First-principles data

DFT (PBEsol) run on Zn₄Al intermetallic (P3̄m1) finished: formation energy per atom = 0.01 eV atom⁻¹